First-principles data

When GaIn$_8$Ag$_7$Cs$_{16}$Cl$_{48}$ (Fm-3m) is calculated with HSEsol, the net spin moment is 0.0 μ_B/atom. We ran HSE06 on cesium thallium telluride (CsTlTe$_2$) (C2/c) and found that its calculated electronic band gap is 1.4 eV. When Na2HgSe2 (C2/m) is calculated with HSE06, the calculated direct band gap is 2.65 eV and the calculated E$_{gap}$ with SO coupling is 2.53 eV. We ran HSE06 on Ga$_3$BO$_6$ (Pnma) and found that its calculated direct band gap is 5.01 eV and its calculated E$_{gap}$ with SO coupling is 4.92 eV. When a (010)-oriented surface of As1 Br3 Rb4 (No. 4) is calculated with r²SCAN+rVV10, the surface formation energy is 0.2 J m-2. We ran r2SCAN on the (120) surface plane of La-Pr-Ni-Ru compound LaPrNi$_8$Ru$_2$ (Pmmm) and found that its surface formation energy is 1.9 J m-2. We ran r²SCAN+rVV10 on the (101) surface plane of lithium strontium bismuth telluride (LiSr$_4$BiTe$_3$) (Pnma) and found that its surface formation energy is 0.7 J m-2. When AlBeZnCuTe$_4$ (I-4) is calculated with r²SCAN+rVV10, the calculated electronic band gap is 2.0 eV. When PrYPt (Pnma) is calculated with PBEsol, the average volume per atom is 25 Å³ per atom. When the (10-11) surface of Hf3N (R-3m) is calculated with r2SCAN, the surface formation energy is 2.1 J m-2. We ran r2SCAN on the (111) surface plane of barium ruthenium tantalum oxide (Ba$_2$RuTaO$_6$) (Fm-3m) and found that its surface formation energy is 1.5 J m-2. We ran r2SCAN on Hf3SnO8 (Pmmm) and found that its average volume per atom is 12 Å³ per atom. We ran r2SCAN on the (210) surface plane of Hf-Sn compound Hf$_2$Sn (Pnma) and found that its workfunction is 4.2 eV. When Ba2HoGaSe5 (Pnma) is calculated with HSE06 (remark: 4f levels left out), the calculated direct band gap is 2.93 eV and the calculated E$_{gap}$ with SO coupling is 2.76 eV. When copper(I) perrhenate (CuReO$_4$) (P2/c) is calculated with r²SCAN+U+rVV10, the crystal density is 7.91 g/cm^3 and the formation energy ΔE$_{cp}$ relative to the most competing phases is -18 meV per atom. In the lab, CuReO4 (phase not stated) shows a density of 5.7 g/cm³. We ran r2SCAN on LaY2Si2Te (Pmmn) and found that its enthalpy of formation is -1.1 eV/atom.